Calculated properties

HSE06 predicts that Ge4SiC (space group P3m1, trigonal) (10 GPa) has a calculated E_g of 0.00 eV.
PBEsol predicts that Mg2Sc3MnS8 (space group R-3m, rhombohedral) (1 GPa) has a density of states N(E) averaged over approximately E_F ± 0.4 eV of 0.162 states/eV per atom, a spin polarization near the Fermi level of 74.22 % and a maximum spin magnetic moment on a single atom of 3.591 μB.
SevenNet-0+D3(BJ) (machine-learned potential) gives Ac2SiCl2 (space group P-3m1) a softest optical mode frequency at q = 0 (negative if unstable) of 50.60 1/cm.
PET-OMAD-S (machine-learned potential) predicts that Zr2Nb4TaMoGe4 (space group I4mm, tetragonal) has a cell volume per atom of 17.2 Å^3/atom.